Simulation summary

MAX-phase niobium gallium carbide, point defect Si_C, substitution level 1/8 / DFT (LDA) / density of states within about 0.4 eV of the Fermi energy 0.453 states/eV per atom
L12 TaRh3 / HSEsol / density of states within about 0.4 eV of the Fermi energy 0.376 states/eV per atom
Nb10Ge7 (P-31m) / r2SCAN+rVV10 / density of states within about 0.4 eV of the Fermi energy 0.490 states/eV per atom
YB (R-3m, rhombohedral) / DFT-PBEsol / density of states within about 0.4 eV of the Fermi energy 0.719 states/eV per atom
Pd5AuAs (P4/mmm, tetragonal), point defect Zn_Pd (11-fold site), substitution level 1/20 / DFT (r2SCAN) / density of states within about 0.4 eV of the Fermi energy 0.457 states/eV per atom
Nb2TiMoC4 (I-4m2), Hf substituting for Mo, 1 in 4 / OFR2 / density of states within about 0.4 eV of the Fermi energy 0.385 states/eV per atom
TaWV2S8 (P3m1, trigonal), neutral point defect W_V (site 2 of 2), 36-site supercell / MVS / density of states within about 0.4 eV of the Fermi energy 0.308 states/eV per atom / spin polarization near EF -37.65 % / net μ_spin per cell 6.246 μB / highest spin moment of any atom 0.952 μB
VPd9Sn2 (P4/mmm, tetragonal), point defect In_Sn, substitution level 1/4 / hybrid DFT (HSE06) / density of states within about 0.4 eV of the Fermi energy 0.316 states/eV per atom / spin polarization near EF 6.22 % / highest spin moment of any atom 1.983 μB
Hf2ZnC (P21/m) / BEEF-vdW / density of states within about 0.4 eV of the Fermi energy 0.425 states/eV per atom
Ta3Mo13 (Amm2, orthorhombic) / r2SCAN+SOC / density of states within about 0.4 eV of the Fermi energy 0.485 states/eV per atom
WMoCuAl9 (P312, trigonal), point defect Sn_Al (site 4 of 4), substitution level 1/27 / optB88-vdW / density of states within about 0.4 eV of the Fermi energy 0.457 states/eV per atom
Sr2AuCu3Sn4 (P-4m2), neutral Sn vacancy (site 1 of 3), 30-atom cell / optPBE-vdW / density of states within about 0.4 eV of the Fermi energy 0.434 states/eV per atom